DFT results

Formula & Case & Functional & Remark & Segregation energy from the same defect in bulk WSi2 (negative if bound) [eV] \\
\hline
diffusion of the pair of substitutional S and a vacancy on Si sites along the coincidence interface of tetragonal WSi2(110) with Si-terminated 3C-SiC(111) & 4:9 supercell match, relative rotation 0.2°, with the strain (-1.7% and -2.5%) applied to SiC & r2SCAN meta-GGA & this method missed its lab check; an idealized interface & -1.57 \\
diffusion of the pair of substitutional Zr and a vacancy on Si sites along the (114)[1-10] symmetric tilt grain boundary in C11b WSi2 & - & DFT (PBEsol) & not checked against measurements; may be too low, as the bulk's cell is small & -4.43 \\